DFT results

We ran r²SCAN+rVV10 on a substrate-free HfO2 film 8 cation layers thick, cut parallel to the (112) plane of the tetragonal P42/nmc crystal ((a, b, c) = (3.6, 3.6, 5.2) Å for indexing, bare slab in a (2 × 1) simulation cell) (remark: not checked against measurements; it may have no barrier to the lower form; only metastable) and found that its out-of-plane distance between metal-ion layers 1 and 2, numbered from each free surface and averaged over the two is 1.518 Å, its out-of-plane distance between metal-ion layers 2 and 3, numbered from each free surface and averaged over the two is 1.955 Å, its out-of-plane distance between metal-ion layers 3 and 4, numbered from each free surface and averaged over the two is 1.781 Å and its out-of-plane distance between metal-ion layers 4 and 5, numbered from each free surface and averaged over the two is 1.794 Å.

When a free-standing (011) film of 8 cation layers cut from polar orthorhombic (Pca21) ZrO2 (polar axis c, 1×2 cell, with 1 × (O²⁻ added on the positive face and O²⁻ taken off on the negative face) per 76 Å² cell) is calculated with r²SCAN+rVV10 (remark: not checked against measurements), the cation interlayer distance d_1,2, counted from the positive polar face is 1.494 Å, the cation interlayer distance d_2,3, counted from the positive polar face is 1.885 Å, the cation interlayer distance d_3,4, counted from the positive polar face is 1.738 Å, the cation interlayer distance d_4,5, counted from the positive polar face is 1.820 Å, the cation interlayer distance d_5,6, counted from the positive polar face is 1.758 Å and the cation interlayer distance d_6,7, counted from the positive polar face is 1.888 Å.

We ran r²SCAN+rVV10 on a substrate-free Hf0.5Zr0.5O2 film 6 cation layers thick, cut parallel to the (100) plane of the tetragonal P42/nmc crystal (Miller indices referred to a 3.6 × 3.6 × 5.2 Å cell, alternating Hf and Zr planes, clean surface) (remark: not checked against measurements; the film left that phase as it relaxed, and what it became depends on the search) and found that its out-of-plane distance between metal-ion layers 1 and 2, numbered from each free surface and averaged over the two is 1.151 Å, its out-of-plane distance between metal-ion layers 2 and 3, numbered from each free surface and averaged over the two is 2.506 Å and its out-of-plane distance between metal-ion layers 3 and 4, numbered from each free surface and averaged over the two is 1.262 Å.